Calculated properties

[DFT (r2SCAN)] BiTh2N2 [No. 139]: formation energy per atom = -1.7 eV atom⁻¹
[hybrid DFT (HSE06)] La8Sc7VO24 [No. 2]: formation energy per atom = -3.6 eV atom⁻¹
[DFT (PBEsol)] CaCrF4 [No. 140]: formation energy per atom = -3.1 eV atom⁻¹
[r2SCANh] magnesia [No. 225]: formation energy per atom = -3.0 eV atom⁻¹; vs experiment: formation enthalpy -602 kJ/mol (298 K)
[DFT (r2SCAN)] Y15PdAu16 [No. 225]: formation energy per atom = -0.9 eV atom⁻¹
[r2SCAN+rVV10] calcium monoaluminate [No. 4]: formation energy per atom = -3.4 eV atom⁻¹; vs experiment: CaAl2O4 (P21/c): formation enthalpy -2323 kJ/mol, or -3.4394 eV/atom (298 K)
[DFT (r2SCAN)] HfTi2O6 [No. 136]: formation energy per atom = -3.4 eV atom⁻¹
[r2SCAN+rVV10] KCaPt6B2 [P6/mmm]: formation energy per atom = -0.6 eV atom⁻¹
[r2SCAN+D4] Cd2TeBr3 [No. 14]: formation energy per atom = -0.8 eV atom⁻¹
[DFT (r2SCAN)] K3Au3Tl2 [No. 63]: formation energy per atom = -0.3 eV atom⁻¹
[DFT (r2SCAN)] Na2TlGdCl6 [P21]: formation energy per atom = -2.1 eV atom⁻¹
[hybrid DFT (HSE06)] LuGa(BO3)2 [No. 148]: formation energy per atom = -2.7 eV atom⁻¹
[DFT (r2SCAN)] Ca7Ir16NbO48 [No. 12]: formation energy per atom = -1.4 eV atom⁻¹
[DFT (r2SCAN)] dinickel germanide [No. 194]: formation energy per atom = -0.2 eV atom⁻¹; vs experiment: Ni2Ge (Pnma): formation enthalpy -110.1 kJ/mol
[r2SCAN+rVV10] Bi7TcSb24Se48 [No. 1]: formation energy per atom = -0.3 eV atom⁻¹
[DFT (r2SCAN)] MnPd15Se32 [P-1]: formation energy per atom = -0.3 eV atom⁻¹
[DFT (r2SCAN)] chromium(VI) oxide [No. 40]: formation energy per atom = -1.6 eV atom⁻¹; vs experiment: formation enthalpy -589.5 kJ/mol (298.15 K)
[HSEsol] HgCd3Zn8Te12 [P1]: formation energy per atom = -0.5 eV atom⁻¹
[HSE06+D3] Bi2SeS2 [R-3m]: formation energy per atom = -0.4 eV atom⁻¹
[DFT (r2SCAN)] ZrSn2O6 [No. 136]: formation energy per atom = -2.4 eV atom⁻¹
[r2SCAN+rVV10] ZrMoO4 [No. 2]: formation energy per atom = -2.8 eV atom⁻¹
[hybrid DFT (HSE06)] Pr7TiNi8Bi8 [No. 216]: formation energy per atom = -0.7 eV atom⁻¹
[DFT (r2SCAN)] Ag2HfO3 [No. 12]: formation energy per atom = -1.9 eV atom⁻¹
[r2SCAN+rVV10] Na2AgSb [No. 63]: formation energy per atom = -0.4 eV atom⁻¹
[r2SCAN+rVV10] ZrI2 [Pmn21]: formation energy per atom = -1.0 eV atom⁻¹; vs experiment: ZrI2 (phase not stated): formation enthalpy -62 kcal/mol, or -0.896 eV/atom (298 K)
[DFT (r2SCAN)] ordered Ta0.25Nb0.75C [No. 65]: formation energy per atom = -0.7 eV atom⁻¹
[DFT (r2SCAN)] Ni5Si [No. 123]: formation energy per atom = -0.3 eV atom⁻¹
[r2SCAN+rVV10] SrMg2Ag4 [No. 139]: formation energy per atom = -0.2 eV atom⁻¹
[DFT (PBEsol)] ordered Hf0.5Zr0.5N [No. 166]: formation energy per atom = -1.9 eV atom⁻¹
[HSEsol] GaAl31Si16Te16 [No. 3]: formation energy per atom = -0.2 eV atom⁻¹
[DFT (r2SCAN)] FeAlSi [Cmcm], no spin: formation energy per atom = -0.3 eV atom⁻¹
[DFT (r2SCAN)] Ti3PdO [I4/mcm]: formation energy per atom = -1.4 eV atom⁻¹